| compound | case | theory | remark | result |
|---|---|---|---|---|
| amorphous In-Ga-Zn oxide (In:Ga:Zn = 3:2:1) | In atom (bonded to 5 O; 3.20 Å from the defect) at an O vacancy (charge +2; the missing O was bonded to 2 In, 1 Ga and 1 Zn; nearest metals In at 2.5 Å, Zn at 2.5 Å, In at 2.6 Å, Ga at 3.1 Å and Ga at 3.1 Å) | LAK on r2SCAN geometries | such values missed their lab check, which had only other elements; a learned potential made the glass | C_Q (e²qQ/h) of ¹¹⁵In -152 MHz |
| amorphous In-Zn mixed oxide with a molar In-to-Zn ratio of 2:1 | In atom (bonded to 5 O; 3.91 Å from the defect) at interstitial H (charge -1; as H on metal; nearest metals Zn at 1.7 Å, In at 2.1 Å, In at 3.0 Å, Zn at 3.3 Å and In at 3.9 Å) | DFT-r2SCAN | such values missed their lab check, which had only other elements; a learned potential made the glass; usually not the lowest form at this charge | C_Q (e²qQ/h) of ¹¹⁵In -172 MHz; asymmetry parameter η of the electric field gradient tensor 0.29 |
| amorphous In-Ga mixed oxide with a molar In-to-Ga ratio of 1:2 | In atom (bonded to 5 O at 2.10 to 2.21 Å), defect-free, quenched sample 8 | HSE06 on r2SCAN geometries | such values missed their lab check, which had only other elements; a learned potential made the glass | C_Q (e²qQ/h) of ¹¹⁵In -203 MHz |
| amorphous In-Ga-Zn oxide (In:Ga:Zn = 2:1:3) | In atom (with a share of the trapped electrons; neighbours O at 2.20, 2.28 and 2.45 Å; H at 2.43 Å; nearest metal Zn at 3.08 Å; 1.79 Å from the defect) at an O vacancy holding one H (charge -1; as H on metal; the missing O was bonded to 2 In, 1 Ga and 1 Zn; nearest metals In at 1.8 Å, In at 2.2 Å, Ga at 2.4 Å, Zn at 2.8 Å and Zn at 3.4 Å) | HSE06 on r2SCAN geometries | such values missed their lab check, which had only other elements; a learned potential made the glass; it may ionize in a larger cell; metals trap two of the electrons, and in HSE06 such forms are almost never as stable as charge +1; includes a lasting rearrangement of the glass | C_Q (e²qQ/h) of ¹¹⁵In -308 MHz; asymmetry parameter η of the electric field gradient tensor 0.70 |
| amorphous InGaZnO4 | In atom (bonded to 5 O; 3.46 Å from the defect) at an O vacancy with one H 2.2 Å away (charge -1; as H on metal; the missing O was bonded to 1 In, 1 Ga and 1 Zn; the metals nearest to the vacant site are In at 1.6 Å, Ga at 1.7 Å, Zn at 2.5 Å, Zn at 2.7 Å and Ga at 3.7 Å) | DFT-r2SCAN | such values missed their lab check, which had only other elements; a learned potential made the glass; metals trap two of the electrons, and in HSE06 such forms are almost never as stable as charge +1 | C_Q (e²qQ/h) of ¹¹⁵In 194 MHz; asymmetry parameter η of the electric field gradient tensor 0.62 |
| amorphous In-Zn mixed oxide with a molar In-to-Zn ratio of 1:1 | In atom (bonded to 5 O; 2.59 Å from the defect) at interstitial H (charge +1; as a hydroxyl; nearest metals Zn at 2.3 Å, Zn at 2.3 Å, Zn at 2.6 Å, In at 2.6 Å and In at 2.8 Å) | HSE06 on r2SCAN geometries | such values missed their lab check, which had only other elements; a learned potential made the glass | C_Q (e²qQ/h) of ¹¹⁵In -287 MHz |
| amorphous In2O3 | In atom (bonded to 5 O; 3.57 Å from the defect) at interstitial H (charge -1; as a hydroxyl; nearest metals In at 2.5 Å, In at 2.6 Å, In at 2.8 Å, In at 2.9 Å and In at 3.0 Å) | DFT-r2SCAN | such values missed their lab check, which had only other elements; a learned potential made the glass; it may ionize in a larger cell; metals trap two of the electrons, and in HSE06 such forms are almost never as stable as charge +1; includes a lasting rearrangement of the glass | C_Q (e²qQ/h) of ¹¹⁵In 275 MHz; asymmetry parameter η of the electric field gradient tensor 0.34 |
| non-crystalline In–Ga–Zn oxide with [In]:[Ga]:[Zn] = 2:3:1 | In atom (bonded to 6 O at 2.09 to 2.49 Å), defect-free, quenched sample 7 | DFT-r2SCAN | such values missed their lab check, which had only other elements; a learned potential made the glass | C_Q (e²qQ/h) of ¹¹⁵In 241 MHz; asymmetry parameter η of the electric field gradient tensor 0.79 |